{"formula": "Ba3In2O3Se3", "sg": "Imm2", "xc": "PBEsol", "electron effective mass [electron masses]": 0.33}
{"formula": "ScMnC2", "sg": "R-3m", "xc": "SevenNet-0 (machine-learned potential)", "remark": "doubtful: it relaxed to a cell whose proportions differ from the given one's by over 8%", "formation energy [eV per atom]": -0.25}
{"formula": "copper silver selenide (AgCuSe)", "sg": "Cmcm", "case": "+5.4% shear strain between [001] and [100]", "xc": "r2SCAN", "remark": "without LO-TO splitting", "highest zone-center phonon [cm⁻¹]": 218}
{"formula": "Mn9Pd2Pb", "sg": "Imm2", "xc": "PBE", "formation energy [eV per atom]": 0.16}